formula	space group	functional	result
Ni2Mg3Tb2	Cmmm, #65	r²SCAN	CIE 1976 lightness 84; CIELAB a* (+ red, − green) -1; CIELAB b* 3; C* value in CIELAB color space 4
Ga2IrY8	C2/m, #12	r²SCAN	spectral width of the indefinite-permittivity range 0.00 eV; ⟨ε_2^inter⟩ (800–2500 nm) 35
WZrCa2O6	P21/c, #14	r2SCAN+U	Zr 4d electron count per atom (filled states) 1.9; zirconium 4d band centre (filled states only, valence band top at zero) -5.18 eV; W 5d electron count per atom (filled states) 3.6; tungsten 5d band centre (filled states only, valence band top at zero) -4.17 eV; O 2p electron count per atom (filled states) 5.1; oxygen 2p band centre (filled states only, valence band top at zero) -4.27 eV
SnLa3O	C2/m, #12	r2SCAN+rVV10	V_zz(Sn) 6.24 ×10²¹ V/m²; Sn quadrupolar asymmetry parameter η_Q 0.62; V_zz(O) -0.95 ×10²¹ V/m²; O quadrupolar asymmetry parameter η_Q 0.79; magnitude of e²qQ/h at the O site 0.590 MHz; O NQR frequency ν_NQR (highest line) 0.162 MHz
InPd2Er2	P4/mbm, #127	r²SCAN	Fermi-level DOS projected onto Er 5d orbitals (per eV per Er atom) 0.55; Fermi-level DOS projected onto Pd 4d orbitals (per eV per Pd atom) 0.11; Fermi-level DOS projected onto In 5s orbitals (per eV per In atom) 0.035; Fermi-level DOS projected onto In 5p orbitals (per eV per In atom) 0.55
Rb6O2Se	P31m, #157	r2SCAN+rVV10	formation energy from the elements -1.15 eV/atom
CuPt6Co5	Cmmm, #65	r²SCAN	D(E_F) with spin-orbit interaction 0.70 per eV per atom; E_coh with spin-orbit coupling 4.95 eV/atom
CdLiFrSe2	I-4m2, #119	r2SCAN+rVV10	theoretical energy band gap 2.05 eV
Pu2NaRb3Se6	C2/m, #12	r2SCAN+rVV10	largest spin magnetic moment in an atom-centered sphere 4.19 Bohr magnetons
U3Ag2S8	C2/m, #12	r2SCAN+rVV10	effective density of states for holes at room temperature 1.9e+20 per cm³; energy offset ΔE to the next same-spin valence band 0.38 eV; splitting between the highest spin-up and highest spin-down valence states 0.41 eV
GeSb4Te4	P-3m1	r2SCAN+rVV10	barycentre of the filled part of the Sb 5p band referenced to the Fermi energy -3.81 eV; Te 5s electron count per atom (filled states) 1.8; barycentre of the filled part of the Te 5s band referenced to the Fermi energy -11.82 eV; Te 5p electron count per atom (filled states) 4.2; barycentre of the filled part of the Te 5p band referenced to the Fermi energy -3.38 eV
K3Bi5Cu2S10	Pnnm	r2SCAN+rVV10	elastic modulus c44 17.0 GPa; elastic modulus c55 28.8 GPa; elastic modulus c66 17.5 GPa